Calculated properties

* tetragonal Ba1 Rh1 Ru1 Sn2 (P4/nmm): LDA volume 22 Å³ per atom
* Hf2GaC (R3m): PBEsol formation enthalpy -0.8 eV/atom
* tetragonal Co1 Ga2 Mg1 Sr1 (P4/mmm), spins alternating (001) planes: r2SCAN magnetization M 0.0 μB/atom
* tetragonal Pt4 W1 (I4/m): r2SCAN formation enthalpy -0.3 eV/atom
* trigonal As1 Cd2 P1 Rb2 (P3m1): PET-MAD-S 1.6 (machine-learned potential) formation enthalpy -0.4 eV/atom
* tetragonal Cu2 Lu1 Mg1 (P4/mmm): r2SCAN-L DOS within ~0.2 eV of EF 0.487 states/eV per atom, Fermi velocity averaged over the Fermi surface 6.263 10⁵ m/s
* monoclinic Ba1 O8 V3 (C2/m), +1% biaxial strain in the (001) plane: PBEsol spin polarisation near the Fermi level 76.57 %, highest spin magnetic moment among all atomic sites 0.804 Bohr magnetons, strain energy Es 0.694 meV per atom, ⟨σ∥⟩ (tension positive) 1.011 GPa
* orthorhombic Mo1 Pt1 (Pmma): PBEsol DOS within ~0.2 eV of EF 0.737 states/eV per atom, Fermi velocity averaged over the Fermi surface 3.722 10⁵ m/s
* L12 PdCu₃: optB86b-vdW formation enthalpy -0.1 eV/atom
* C28H16S2 (P21/c), at 6 GPa: r2SCAN+D3(BJ) calculated direct gap Eg,dir 1.942 eV
* tetragonal P2 Sc1 Ta1 (P4/mmm): PET-OMAD-S (machine-learned potential) formation enthalpy -1.1 eV/atom
* monoclinic Al1 Cu2 In1 O4 (P2/m), -0.5% biaxial strain in the (100) plane: HSE06 calculated direct gap Eg,dir 2.248 eV
* orthorhombic Au1 Ba1 Sn1 (Pmmm): PET-OMat-S (machine-learned potential) Hill shear modulus 15.28 GPa, E_VRH 40.64 GPa, Poisson's ratio νH in the Hill approximation 0.330, polycrystalline P-wave velocity 2.810 km/s, polycrystalline transverse sound velocity 1.417 km/s, ΘD (elastic) 147.6 K
* BaF2 (P63/mmc), at 16 GPa: HSE06 absorption edge at α = 10 μm⁻¹ 9.308 eV, reflectance at 589 nm 5.998 %, index of refraction at 589 nm 1.649, extinction coefficient at 589 nm 0.000, index of refraction at 193 nm 1.755, extinction coefficient at 193 nm 0.000; vs observed: BaF2 (Fm-3m) at ambient pressure: refractive index 1.4 (approximate)
* TaSn2S2Se4 (C2/m), +2.25% shear strain between [010] and [100]: rev-vdW-DF2 DOS within ~0.2 eV of EF 0.244 states/eV per atom, strain energy Es 0.780 meV per atom, shearing stress 0.457 GPa
* AgAl5 (P-3m1): PET-OMat-S (machine-learned potential) formation enthalpy 0.0 eV/atom